Computed values

crystal, symmetry, case, theory, result, experiment
Mg2PI, R3m, -, PET-OMat-S+D3(BJ) (machine-learned potential), ΔH_f -0.7 eV atom⁻¹, -
orthorhombic aluminium antimonide, "Cmcm, no. 63", uniaxial [010] strain of +3%, PBEsol, cell parameter a 5.584 angstrom; b lattice parameter 6.503 angstrom; c 5.144 angstrom; D_calc 5.290 g/cm3; average nearest-neighbor distance ⟨d_NN⟩ 2.812 angstrom; shortest Sb–neighbor distance in the first coordination shell 2.812 angstrom, "unstrained AlSb (zincblende, F-43m): density = 4.25 g/cm³"
orthorhombic WSnS₄, "Imma, no. 74", -, PBEsol, cell volume per atom 22 Å³/atom, -
cubic TiLi₃, "Pm3̄m, no. 221", -, PBEsol, lowest optical phonon frequency at Γ (imaginary shown as negative) 164.0 cm^-1, -